Simulation summary

- Ti<sub>5</sub>Nb intermetallic (Cm), (010) facet, slab thickness = 8.5 Å: r2SCAN electron work function 3.42 eV
- (100)-oriented FeSbAs surface (Pmn2<sub>1</sub>), slab thickness = 7.5 Å: LDA (remark: doubtful) electron work function 4.67 eV
- titanium platinum silicide TiPtSi<sub>2</sub> (Pmn2<sub>1</sub>), (010) facet, slab thickness = 16.4 Å: PBE+rVV10L electron work function 4.18 eV
- ZrSnS2Se2 (P2/m), sheet, 1 layer: rVV10 electron work function 6.00 eV
- titanium niobium oxide TiNbO<sub>4</sub> (Pnc2), (010) facet, slab thickness = 7.0 Å: r2SCAN (remark: doubtful) electron work function 4.36 eV
- tantalum vanadium carbide TaVC<sub>2</sub> (R-3m), (11-20) facet, slab thickness = 9.2 Å: PBE electron work function 4.12 eV
- (110)-oriented CsCl-type CoFe surface, slab thickness = 11.9 Å: PBEsol electron work function 5.00 eV
- RuIr intermetallic (P-6m2), (11-20) facet, slab thickness = 6.8 Å: PBE electron work function 4.70 eV
- cobalt palladium silicide CoPdSi<sub>2</sub> (P2<sub>1</sub>), (001) facet, slab thickness = 13.8 Å: PBEsol electron work function 4.91 eV
- (110)-oriented ordered In<sub>0.8</sub>Al<sub>0.2</sub>N surface (C2/m), slab thickness = 12.1 Å: PBEsol electron work function 4.76 eV
- tin magnesium titanium telluride SnMgTiTe<sub>4</sub>, Al<sub>Sn</sub> in a sheet, 1 in every 4 substituted: PBE (remark: doubtful) electron work function 4.81 eV
- (100)-oriented anti-rutile dititanium nitride surface, slab thickness = 9.8 Å: PBEsol electron work function 3.36 eV